First-principles data

formula; space group; theory; result
BiLi3F6; Cmc21; r2SCAN meta-GGA; "density 5.47 g/cm³; cohesive energy 4.13 eV/atom"
Sn2Rh3Sr; P6/mmm; r2SCAN meta-GGA; "density 8.62 g/cm³; energy above competing phases -38 meV/atom; states at Fermi level 0.34 per eV per atom"